Calculated properties

Nb3Se3S [P63/m] by r2SCAN meta-GGA => R(450 nm) 36 %, R(550 nm) 43 %, R(633 nm) 41 %, R(650 nm) 41 %